Simulation summary

DFT (PBEsol) predicts that CuHf (Pm-3m) (remark: doubtful) has a net moment of 0.0 μB per atom.

rVV10 predicts that C$_{9}$H$_{8}$BrNO$_{2}$ (P$\bar{1}$, no. 2) (at 2 GPa) has a hole mass (harmonic mean over directions) of 1.059 m_e.

HSE06 hybrid DFT gives Zr$_{2}$GeAs$_{3}$ (P$\bar{4}$m2, no. 115) a density of states within about 0.2 eV of the Fermi level of 0.263 states/eV per atom.

GFN1-xTB (tight binding) gives ordered InP$_{0.875}$Sb$_{0.125}$ (P$\bar{4}$m2, no. 115) an elastic constant C44 of 27.86 GPa, a Poisson's ratio (Hill average) of 0.352, a Vickers hardness (empirical estimate) of 3.217 GPa, a longitudinal speed of sound in a polycrystal of 4.426 km/s, a transverse speed of sound in a polycrystal of 2.114 km/s and an elastic Debye temperature of 234.9 K.

MACE-MPA-0 (machine-learned potential) gives UPt$_{2}$Al$_{3}$ (P6/mmm, no. 191) (remark: not the ground state) an energy of formation of -0.7 eV per atom.

MS1 gives Hf2ReS3Se3 (Cm) ((001) plane strained biaxially by +1%) a density of states within about 0.2 eV of the Fermi level of 0.170 states/eV per atom.

vdW-DF3-opt1 predicts that Ca2NiN2 (C2/m) (-1% uniaxial strain along [010]) has a density of states within about 0.2 eV of the Fermi level of 0.372 states/eV per atom.

RS-DDH gives Ba$_{2}$LaTaO$_{6}$ (R$\bar{3}$, no. 148) (uniaxial ε_[1$\bar{1}$00] = +1.5%, ε$_{⊥}$ = 0) (remark: doubtful: the cells may differ in a second way, such as a distortion that only some of them made, so their differences needn't come from the stated change) a theoretical band gap of 5.5 eV.

r2SCAN+SOC gives VAl2 (I4/mmm) (remark: not the ground state) a theoretical band gap of 0.0 eV.

MACE-MPA-0 (machine-learned potential) predicts that RuIn2 (Fddd) has a shear modulus (Hill average) of 37.04 GPa, a Young's modulus (Hill average) of 100.1 GPa, a Poisson's ratio (Hill average) of 0.351, a longitudinal speed of sound in a polycrystal of 4.056 km/s, a transverse speed of sound in a polycrystal of 1.942 km/s and an elastic Debye temperature of 245.2 K.

PET-OMAD-S (machine-learned potential) gives MgAgPt$_{3}$Si (R3m, no. 160) a lowest optical phonon at the zone centre (negative if imaginary) of 30.34 cm⁻¹.

HSE06 hybrid DFT predicts that CsCl3 (R-3m) has a theoretical band gap of 4.1 eV.

HLE17 predicts that C$_{2}$H$_{6}$Hg (P2$_{1}$/c, no. 14) has a mean electron mass of 1.49 electron masses.

DFT (PBEsol) gives ordered Y$_{2}$Ga$_{0.5}$Al$_{0.5}$N$_{3}$ (C2/m, no. 12) (at the lattice parameters of Y$_{4}$GaScN$_{6}$) a mean electron mass of 0.32 electron masses.

DFT (PBEsol) predicts that MnCd$_{7}$SeTe$_{7}$ (Pmm2, no. 25) has a net moment of 0.3 μB per atom.

r2SCAN0 gives CdIn$_{2}$SiO$_{6}$ (R3, no. 146) a theoretical band gap of 4.1 eV.

optB88-vdW predicts that In$_{8}$Sn$_{3}$ (C2/m, no. 12) (remark: doubtful: it includes the strain energy of another functional's geometry) has an energy of formation of 0.0 eV per atom.

r2SCAN+SOC gives Y3TiN (Pm-3m) (remark: doubtful) a net moment of 0.8 μB per atom.

r2SCAN meta-GGA gives Co$_{5}$Al (P4/mmm, no. 123) an energy of formation of -0.2 eV per atom.

DFT (PBEsol) gives RuFe2ZnC (P4/mmm) a lattice constant a of 3.765 Å, a lattice constant c of 3.967 Å, a density of 8.570 g/cm³, a mean distance to the nearest neighbour of 2.058 Å, a shortest distance from C to its first shell of neighbours of 1.882 Å and a longest distance from C to its first shell of neighbours of 1.983 Å.

DFT (PBEsol) predicts that D019 Fe3Ga (P63/mmc) (-3% biaxial strain in the (0001) plane) (remark: doubtful) has a density of states within about 0.2 eV of the Fermi level of 0.896 states/eV per atom, a spin polarisation near the Fermi level of 18.78 % and an energy relative to the unstrained cell of 27.47 meV/atom.

r2SCAN meta-GGA gives Zn$_{3}$CuS$_{4}$ (P$\bar{4}$3m, no. 215) (+1% [111] uniaxial strain) a density of states within about 0.2 eV of the Fermi level of 0.622 states/eV per atom, an energy relative to the unstrained cell of 0.582 meV/atom and a uniaxial stress, positive in tension of 0.978 GPa.

r2SCAN meta-GGA predicts that Cd3SSe2 (P3m1) has a volume of 28 Å³ per atom.

rVV10 predicts that C$_{12}$H$_{4}$I$_{4}$O$_{2}$S$_{4}$ (P$\bar{1}$, no. 2) (at 8 GPa) has a theoretical band gap of 0.0 eV.